GaAs(110) with Ga–OH and As–H termination, one ligand per top-layer atom, etch step *Ga + *OH + HCl(g) → *Ga-Cl + H2O(g) (HCl turning OH into H2O), A = 1.35 nm² per surface cell by r2SCAN+rVV10 (remark: the saddle covers only a later part of the step; the surface is metastable, as it has a lower form) → Ga-Cl distance at the transition state (a bond that the reaction forms) 3.07 Å, O-H distance at the transition state (a bond that the reaction forms) 0.99 Å, Cl-H distance at the transition state (a bond that the reaction breaks) 2.03 Å, O-Ga distance at the transition state (a bond that the reaction breaks) 1.95 Å, lower bound on the transition state's imaginary frequency 62 cm-1